r²SCAN gives B2 TiRh (space group Pm-3m) an interband contribution to ε2 at 0.5 eV of 50, an interband contribution to ε2 at 0.75 eV of 15, an interband contribution to ε2 at 1 eV of 9.3, an interband contribution to ε2 at 1.25 eV of 9.0, an interband contribution to ε2 at 1.5 eV of 10 and an interband contribution to ε2 at 2 eV of 10. r²SCAN gives Ta2CAs (space group R3m) an interband contribution to ε2 at 3 eV of 17 and an interband contribution to ε2 at 5 eV of 11. r²SCAN gives Ti2Au2In (space group P4/mbm) an interband contribution to ε2 at 0.5 eV of 53, an interband contribution to ε2 at 0.75 eV of 47, an interband contribution to ε2 at 1 eV of 44, an interband contribution to ε2 at 1.25 eV of 36, an interband contribution to ε2 at 1.5 eV of 31 and an interband contribution to ε2 at 2 eV of 25. r²SCAN gives TlAgHgF6 (space group P42nm) an interband contribution to ε2 at 3 eV of 0.67 and an interband contribution to ε2 at 5 eV of 1.3. r²SCAN predicts that V2RuN (space group R3m) has an interband contribution to ε2 at 3 eV of 24 and an interband contribution to ε2 at 5 eV of 8.5. r2SCAN+rVV10 gives Y6Ge2SiSe3 (space group C2/m) an interband contribution to ε2 at 3 eV of 8.1 and an interband contribution to ε2 at 5 eV of 7.3. r2SCAN+rVV10 gives AgSn4Te5 (space group I4/mmm) an interband contribution to ε2 at 3 eV of 15 and an interband contribution to ε2 at 5 eV of 3.6. r²SCAN gives Ti3Ni4Ga2 (space group P-3m1) an interband contribution to ε2 at 0.5 eV of 86, an interband contribution to ε2 at 0.75 eV of 49, an interband contribution to ε2 at 1 eV of 32, an interband contribution to ε2 at 1.25 eV of 27, an interband contribution to ε2 at 1.5 eV of 26 and an interband contribution to ε2 at 2 eV of 17. r²SCAN gives NbW2 (space group Fmmm) an interband contribution to ε2 at 3 eV of 20 and an interband contribution to ε2 at 5 eV of 23. r²SCAN predicts that IrPd4Zn5 (space group P4/mmm) has an interband contribution to ε2 at 0.5 eV of 47, an interband contribution to ε2 at 0.75 eV of 28, an interband contribution to ε2 at 1 eV of 26, an interband contribution to ε2 at 1.25 eV of 22, an interband contribution to ε2 at 1.5 eV of 18 and an interband contribution to ε2 at 2 eV of 13. r²SCAN gives W12SiB6 (space group Im-3) an interband contribution to ε2 at 0.5 eV of 114, an interband contribution to ε2 at 0.75 eV of 63, an interband contribution to ε2 at 1 eV of 40, an interband contribution to ε2 at 1.25 eV of 31, an interband contribution to ε2 at 1.5 eV of 30 and an interband contribution to ε2 at 2 eV of 25. r²SCAN gives Pt2Ag2Au5 (space group P-1) an interband contribution to ε2 at 0.5 eV of 71, an interband contribution to ε2 at 0.75 eV of 37, an interband contribution to ε2 at 1 eV of 26, an interband contribution to ε2 at 1.25 eV of 18, an interband contribution to ε2 at 1.5 eV of 17 and an interband contribution to ε2 at 2 eV of 14. r²SCAN gives YMg5Ni (space group Cmcm) an interband contribution to ε2 at 0.5 eV of 101, an interband contribution to ε2 at 0.75 eV of 81, an interband contribution to ε2 at 1 eV of 56, an interband contribution to ε2 at 1.25 eV of 36, an interband contribution to ε2 at 1.5 eV of 24 and an interband contribution to ε2 at 2 eV of 20. r²SCAN predicts that FeIr2Pt (space group I-4m2) has an interband contribution to ε2 at 0.5 eV of 101, an interband contribution to ε2 at 0.75 eV of 77, an interband contribution to ε2 at 1 eV of 63, an interband contribution to ε2 at 1.25 eV of 50, an interband contribution to ε2 at 1.5 eV of 48 and an interband contribution to ε2 at 2 eV of 45. r²SCAN gives Pd5AgP2 (space group Immm) an interband contribution to ε2 at 3 eV of 8.5 and an interband contribution to ε2 at 5 eV of 6.3. r2SCAN+rVV10 gives SrAu2Sb2 (space group P21/m) an interband contribution to ε2 at 0.5 eV of 42, an interband contribution to ε2 at 0.75 eV of 28, an interband contribution to ε2 at 1 eV of 17, an interband contribution to ε2 at 1.25 eV of 11, an interband contribution to ε2 at 1.5 eV of 14 and an interband contribution to ε2 at 2 eV of 16.